Simulation summary

At the hybrid DFT (HSE06) level, cristobalite-like germanium diselenide (I-42d) (-2.4% uniaxial strain along [100], other dimensions held) shows a theoretical lowest direct bandgap of 2.458 eV. In experiments on unstrained GeSe2 (P21/c), the band gap is 2.5 eV (crystalline).
According to GW (G0W0 from PBE), SnCO4 (I-4) (+2.4% biaxial strain in the (001) plane, other dimensions held) has a theoretical band-gap energy of 4.59 eV.
At the DFT-PBE level, SnSiC₂ (P6₃mc) (P3m1 order with 50% unlike pairs) shows a density of 5.312 g/cm³ and an average nearest-neighbor distance ⟨d_NN⟩ of 1.961 Å.
At the AM05 level, CuIn₂ (Fm-3m) (remark: without LO-TO splitting) shows a highest Γ-point phonon frequency of 169 1/cm.
According to DFT-PBE, zincblende hafnium monocarbide (F-43m) has a density of 9.882 g/cm³, an average nearest-neighbor distance ⟨d_NN⟩ of 2.183 Å, a unit-cell parameter a of 5.040 Å and a mean distance d_avg of the 4 nearest atoms from the Hf site of 2.183 Å. In experiments on HfC (cubic, Fm-3m), the density is 12.7 g/cm³.
According to TPSS, 4H-Ge (P63/mmc) has a theoretical band-gap energy of 0.00 eV.
At the DFT (LDA) level, Ca2ZrTiO6 (Pmm2) shows a theoretical lowest direct bandgap of 3.069 eV.
According to revPBE+D3(BJ), ilmenite-type zinc metasilicate has a theoretical lowest direct bandgap of 4.102 eV.
According to DFT-PBEsol, Sr₂ZrPbO₆ (Pmm2) has a unit-cell parameter a of 4.155 Å, a length of lattice vector b of 8.324 Å, a unit-cell edge length c of 4.261 Å, a density of 6.420 g/cm³ and an average nearest-neighbor distance ⟨d_NN⟩ of 2.170 Å.
According to rSCAN, Hf₄CP₃ (Pmmm) (remark: doubtful: it includes the strain energy of another functional's geometry) has a formation enthalpy of -1.25 eV per atom.
At the DFT (r2SCAN) level, In₃AlN₃As (P3m1) shows an electronic DOS in a window of about ±0.2 eV centered on the Fermi energy of 0.128 states/eV per atom.
At the rev-vdW-DF2 level, CdCoO₂ (P4/mmm) shows an electronic DOS in a window of about ±0.2 eV centered on the Fermi energy of 0.826 states/eV per atom, an average Fermi velocity of 2.454 10⁵ m/s, a degree of spin polarisation around E_F of -73.87 % and a largest on-site spin moment of 1.503 μ_B.